Calculated properties

formula; case; functional; result
(Ba, Ta) co-doped monoclinic ZrO2 (P21/c) with 3.12% Ba and 6.25% Ta on the cation sites; unstressed, disorder represented by a single Zr29Ta2BaO64 quasirandom cell; r²SCAN+rVV10; "Z*(Ta), mean 6.30 e; Z*(Zr), mean 5.33 e; Z*(Ba), mean 2.88 e; Z*(O), mean -2.65 e"
polar Pca2₁ phase of ZrO2 with 3.12 cat.% Sr and 6.25 cat.% Ta; unstressed, disorder represented by a single Zr29Ta2SrO64 quasirandom cell; r²SCAN+rVV10; "Z*(Ta), mean 6.30 e; Z*(Zr), mean 5.38 e; Z*(Sr), mean 2.64 e; Z*(O), mean -2.68 e"
polar orthorhombic (Pca21) ZrO2 with Ta on 3.12% of the cation sites and N on 1.56% of the anion sites; unstressed, disorder represented by a single Zr31TaO63N quasirandom cell; r²SCAN+rVV10; "Z*(Ta), mean 6.18 e; Z*(Zr), mean 5.38 e; Z*(O), mean -2.70 e; Z*(N), mean -3.29 e"
polar orthorhombic (Pca21) HfO2 with Ta on 12.5% of the cation sites and compensating vacancies on 3.12% of the cation sites; stress-free, one quasi-random Hf27Ta4O64 cell; r²SCAN+rVV10; "Z*(Ta), mean 6.34 e; Z*(Hf), mean 5.23 e; Z*(O), mean -2.60 e"